First-principles data

Ge2BiSbTe2Se3 (space group Cm) by PBEsol -> formation energy -0.2 eV/atom